Simulation summary

Q: What does HSE06 on r2SCAN geometries give for an O atom (neighbours In at 2.02 Å (which has 5 O), In at 2.03 Å (6 O), Zn at 2.09 Å (5 O); 3.99 Å from the defect) at an O vacancy (charge +2; the missing O was bonded to 4 In; nearest metals In at 2.0 Å, In at 2.6 Å, In at 2.6 Å, In at 2.7 Å and In at 3.6 Å) in non-crystalline In–Ga–Zn oxide with [In]:[Ga]:[Zn] = 4:1:1 (remark: such values missed their lab check; a learned potential made the glass; includes a lasting rearrangement of the glass; the sign means little, as η is near 1)?
A: The oxygen-17 quadrupolar coupling C_Q is -4.10 MHz and the quadrupole asymmetry parameter η is 0.94.

Task: estimate the HSE06 result for the complex formed by nitrogen in an interstitial position and a titanium dopant on a hafnium site (N$_{\mathrm{i}}$–Ti$_{\mathrm{Hf}}$) in monoclinic hafnium dioxide in P2$_1$/c (charge 0, spin 1/2, about C1 symmetry, nucleus: Ti with 7 O at 1.94 to 2.54 Å and 1 N at 2.04 Å, part of the defect, 2.04 Å from the atom with the most spin) (remark: not checked against measurements; this charge is never the stable one).
Answer: ⁴⁷Ti quadrupolar coupling constant 39.6 MHz and η 0.49

Task: estimate the PBEsol result for diffusion of the interstitial N along the Σ9 (221)[1-10] symmetric tilt grain boundary in CsCl-type NiAl (remark: not checked against measurements).
Answer: E$_{segr}$ vs the same defect in bulk NiAl (<0 = bound) -1.28 eV

Task: estimate the ωB97X-D3(BJ) result for the transition state of the gas-phase protolysis TaF5 + PH3 → Ta(PH2)F4 + HF (singlet path).
Answer: Ta···F separation in the bond undergoing cleavage 2.19 angstrom, Mayer bond order of the breaking Ta–F bond 0.42, H···P separation in the bond undergoing cleavage 1.74 angstrom, Mayer bond order of the breaking H–P bond 0.46, bond-forming Ta···P distance 2.60 angstrom and Mayer bond order of the developing tantalum–phosphorus bond 0.79